Within r2SCAN with HSE06 band edges, Li replacing Sr in tetragonal strontium chromium oxide (SrCrO4) in I4_1/a (at the defect's most favorable μ limit) is found to have a formation energy with the Fermi level at midgap of 1.95 eV.
Within r2SCAN, the (10-11) facet of rhombohedral InNb3O24P6 in R3 (terminated by InO over O and, on the other side, terminated by O over PO, O and O) is found to have an average surface energy of 1.41 J/m^2 and an average of the principal surface stresses (mean of both faces, tension positive) of -0.3 N/m.
Within r2SCAN+rVV10, trigonal AsGePSn in P3m1 is found to have a formation enthalpy of 0.0 eV per atom.
Within r2SCAN+rVV10, the (110) facet of tetragonal Se4Sn5Te in I4 (terminated by half a plane of SnTe over SnSe, from the bulk band edges) is found to have an ionization potential of 4.4 eV.
Dy replacing Mg in orthorhombic magnesium molybdenum nitride (Mg3MoN4) in Pmn2_1 (Wyck. 2a, frac. coords. 0 0.16 0) was studied in HSE06 (remark: further charges may be stable; 4f levels left out), where its (+1/0) charge transition level above the VBM equals 3.46 eV and its (+1/0) charge transition level below the CBM equals 0.80 eV.
The (110) facet of triclinic titanium sulfide (Ti13S24) in P-1 (terminated by 12 S over 12 Ti and, on the other side, terminated by Ti over 12 S) was studied in r2SCAN, where its average surface energy equals 0.23 J/m^2 and its average of the principal surface stresses (mean of both faces, tension positive) equals -0.1 N/m.
Within r2SCAN, the (201) facet of orthorhombic Pd-Ga compound Pd5Ga3 in Pbam (terminated by PdGa over Pd) is found to have a surface energy per unit area of 1.2 J/m^2.
Within HSE06, the (110) surface of Ca2BiO2(AsO4) in Cmc21 (ending in O over CaO, from the bulk band edges) is found to have an electron affinity of 1.5 eV.